Task: estimate the DFT (PBEsol) result for the (100) facet of SnGe (C2/m) (10.7 Å thick film).
Answer: surface energy γ 0.6 J/m^2